DFT results

| Crystal | System | Method | Remark | Result |
|---|---|---|---|---|
| amorphous In-Ga-O with In:Ga = 2:1 | 11 O atoms (those within 4 Å of the defect) at an O vacancy (charge +2; the missing O was bonded to 4 In; nearest metals In at 2.3 Å, In at 2.4 Å, In at 2.5 Å, In at 2.8 Å and In at 3.0 Å) | DFT-r2SCAN | not checked against measurements; a learned potential made the glass; without the cell's charged background, about 0.2 eV higher per unit of positive charge | average defect-induced change in the initial-state O 1s binding energy of the same atoms 0.24 eV |
| amorphous oxide with a metal composition of In:Ga:Zn = 1:1:4 | 84 O atoms, no defects, quench #6 | DFT-r2SCAN | not checked against measurements; a learned potential made the glass | O 1s XPS binding energy shift from the all-O average (initial-state approximation, mean of the 3 sites bonded to 1 In and 2 Zn) -0.31 eV; O 1s XPS binding energy shift from the all-O average (initial-state approximation, mean of the 12 sites bonded to 1 In and 3 Zn) 0.02 eV; mean initial-state 1s binding energy of the 11 O atoms bound to 4 Zn minus that of all O atoms 0.02 eV |
| amorphous In-Zn-O with In:Zn = 1:2 | 13 non-hydroxyl O atoms (those within 4 Å of the defect) at interstitial H (charge +1; as a hydroxyl; nearest metals Zn at 2.4 Å, Zn at 2.5 Å, Zn at 2.5 Å, In at 2.6 Å and Zn at 2.6 Å) | DFT-r2SCAN | not checked against measurements; a learned potential made the glass; without the cell's charged background, about 0.2 eV higher per unit of positive charge | average defect-induced change in the initial-state O 1s binding energy of the same atoms 0.12 eV |
| amorphous In-Ga-O with In:Ga = 1:2 | 14 O atoms (those within 4 Å of the defect) at an O vacancy (charge 0; the missing O was bonded to 1 In and 2 Ga; nearest metals Ga at 1.7 Å, In at 1.8 Å, Ga at 2.4 Å, Ga at 3.4 Å and Ga at 3.4 Å) | DFT-r2SCAN | not checked against measurements; a learned potential made the glass; it may ionize in a larger cell | average defect-induced change in the initial-state O 1s binding energy of the same atoms 0.04 eV |
| amorphous In-Ga-O with In:Ga = 1:5 | 11 O atoms (those within 4 Å of the defect) at an O vacancy holding one H (charge +1; as H on metal; the missing O was bonded to 3 Ga; nearest metals Ga at 1.5 Å, Ga at 1.9 Å, Ga at 3.4 Å, Ga at 3.6 Å and Ga at 3.6 Å) | DFT-r2SCAN | not checked against measurements; a learned potential made the glass; includes a lasting rearrangement of the glass; without the cell's charged background, about 0.2 eV higher per unit of positive charge | average defect-induced change in the initial-state O 1s binding energy of the same atoms -0.02 eV |
| amorphous In-Ga oxide (In:Ga = 3:1) | 13 O atoms (those within 4 Å of the defect) at an O vacancy (charge 0; the missing O was bonded to 4 In; nearest metals In at 1.5 Å, In at 2.2 Å, In at 2.2 Å, In at 2.5 Å and In at 3.7 Å) | DFT-r2SCAN | not checked against measurements; a learned potential made the glass | average defect-induced change in the initial-state O 1s binding energy of the same atoms 0.14 eV |
| amorphous oxide with a metal composition of In:Ga:Zn = 2:1:2 | 12 non-hydroxyl O atoms (those within 4 Å of the defect) at interstitial H (charge +1; as a hydroxyl; nearest metals In at 2.5 Å, In at 2.5 Å, In at 2.7 Å, Zn at 3.0 Å and In at 3.3 Å) | DFT-r2SCAN | not checked against measurements; a learned potential made the glass; without the cell's charged background, about 0.2 eV higher per unit of positive charge | average defect-induced change in the initial-state O 1s binding energy of the same atoms 0.11 eV |
| amorphous oxide with a metal composition of In:Ga:Zn = 3:2:1 | 13 O atoms (those within 4 Å of the defect) at an O vacancy holding one H (charge +1; as H on metal; the missing O was bonded to 1 In, 1 Ga and 2 Zn; nearest metals Ga at 1.9 Å, Zn at 2.3 Å, In at 2.5 Å, Zn at 2.6 Å and Ga at 3.2 Å) | DFT-r2SCAN | not checked against measurements; a learned potential made the glass; includes a lasting rearrangement of the glass; without the cell's charged background, about 0.2 eV higher per unit of positive charge | average defect-induced change in the initial-state O 1s binding energy of the same atoms 0.17 eV |